wurtzstannite CZGS, Ir incorporated on the Zn sublattice (Ir_Zn), sublattice concentration 1/4 by mTASK => calculated ε(lowest unoccupied) − ε(highest occupied) 0.244 eV
ZrSnS4 (Pmn21, no. 31), Mo incorporated on the Sn sublattice (Mo_Sn), sublattice concentration 1/4 by r2SCAN+rVV10 => calculated ε(lowest unoccupied) − ε(highest occupied) 0.000 eV
PbSn2Te3 (Immm, no. 71) by rMS-RPBEl => calculated ε(lowest unoccupied) − ε(highest occupied) 0.166 eV
8H-SiC (P63mc), Se substituting for C (site 4 of 4), 3.12% Se by TM => calculated ε(lowest unoccupied) − ε(highest occupied) 0.000 eV